Calculated properties

vdW-DF-cx predicts that ZrSe2S [P21/m] has a net magnetization of 0.0 μB per atom.